With HSE, we obtain for chalcopyrite CuGaTe2 a calculated least direct gap of 1.33 eV. When it is measured, the band gap is 1.23 eV (chalcopyrite).
With HSE06, corrected for spin-orbit coupling, we obtain for L21 Ru2TiSn a calculated band gap of 0.65 eV.